crystal & symmetry & functional & result \\
\hline
Co8 Mn1 Sc3 & R3m & DFT (r2SCAN) & mean Bader charge (Sc) 1.50 e; mean Bader charge (Mn) 0.41 e; mean Bader charge (Co) -0.61 e \\
NaCoZnH6 & P312 & DFT (r2SCAN) & mean Bader charge (Na) 0.88 e; mean Bader charge (Co) 0.48 e; mean Bader charge (Zn) 0.92 e; mean Bader charge (H) -0.38 e \\
Ge3 In1 Ni4 Sr2 & P-4m2 & DFT (r2SCAN) & volume 18 Å³/atom \\
Ca1 Ge1 Pd1 & P-62m & DFT (r2SCAN) & plasma frequency 4.08 eV; rms Fermi velocity 5.58 ×10⁵ m/s; resistivity times mean free path 18.3 ×10⁻¹⁶ Ω m²; lowest plasma frequency 3.61 eV; highest plasma frequency 4.30 eV; resistivity times mean free path along best axis 17.5 ×10⁻¹⁶ Ω m² \\
In8 La2 Sn1 & P4/mmm & DFT (r2SCAN) & resistivity times mean free path along worst axis 18.7 ×10⁻¹⁶ Ω m² \\
C8H9BCuF6N4 & P4/nbm & r2SCAN+rVV10 & quadrupole coupling size (N) 3.40 MHz; highest NQR line (N) 2.92 MHz \\
Ca3 Mg2 & Fdd2 & DFT (r2SCAN) & mean Bader charge (Ca) 1.02 e; mean Bader charge (Mg) -1.53 e \\
Ba2Pt4Ga3Si & P-4m2 & DFT (r2SCAN) & field gradient Vzz (Ba) 2.36 ×10²¹ V/m²; field gradient's asymmetry (Ba) 0.52; quadrupole coupling size (Ba) 13.4 MHz; highest NQR line (Ba) 7.02 MHz; field gradient Vzz (Si) -1.91 ×10²¹ V/m²; field gradient's asymmetry (Si) 0.00 \\